Calculated properties

[SCAN+rVV10] tetragonal B1 Ta2 in I4/mcm: theoretical energy band gap = 0.00 eV [experiment: band gap = 0 eV (C16 (Al2Cu type), a metal, no gap)]
[HSE03] Ga3Al2As5 in I-4m2, (100) surface, 8.0 Å film: theoretical energy band gap = 1.56 eV [experiment: Al0.40Ga0.60As (alloy, F-43m): band gap = 1.92 eV (film, 296 K, band-edge photoluminescence peak energy, composition by AES)]
[r2SCAN] rhombohedral Ba2 Pt1 Si1(11-20) in R3m, 8.6 Å film: theoretical energy band gap = 0.00 eV
[MGGAC] trigonal Cd1 S2 Te2 Zn3(11-20) in P3m1, 8.3 Å film: theoretical energy band gap = 2.66 eV
[HSE06] orthorhombic Co1 Fe2 Ni3(1 0 0) in Cmmm, 6.9 Å film: theoretical energy band gap = 0.00 eV
[HSE06] monoclinic Ga2 In4 Sr3(0 1 0) in C2/m, 4.9 Å film: theoretical energy band gap = 0.00 eV
[HSE06] orthorhombic Pt5 Rh1(1 0 0) in Cmmm, 5.8 Å film: theoretical energy band gap = 0.00 eV
[vdW-DF2] V2Fe2PtNi3 in I4mm: theoretical energy band gap = 0.00 eV
[PBEsol+DMFT] tetragonal Co5 Fe1 Ga4(1 1 0) in P4/mmm, 4.0 Å film: theoretical energy band gap = 0.00 eV
[HSE06+D3(BJ)] monoclinic S5 Se1 Sn2 V1 in Cm (remark: doubtful): theoretical energy band gap = 0.40 eV
[r2SCAN+D3(BJ)-ATM] trigonal Al1 Ge1 O3(11-20) in P-31m, 7.3 Å film: theoretical energy band gap = 2.96 eV
[r2SCAN] orthorhombic Ba2 O3 Pd1 in Immm: theoretical energy band gap = 0.27 eV